Simulation summary

Crystal  System  Functional  Remark  ΔBE(Zr 3d5/2) vs. the substrate peak [eV]
hydroxylated monoclinic ZrO$_{2}$(-111) surface (4.5 bridging OH/nm²)  surface Zr atom (bonded to 6 O, and to N of the adsorbate; 1.5 Å below the adsorbate-free surface's top heavy atom; one of 2 alike) beside the adsorbed product of the step O-H* + ZrCp(NMe2)3 → O-Zr(C5H5)(NMe2)2* + HNMe2, adsorbed at an areal density of 0.75/nm²  PBEsol ΔSCF on r2SCAN+rVV10 geometries  its lab check passed, but had no case like this; the product may have lower forms; less sure for a transition metal in a compound  -0.06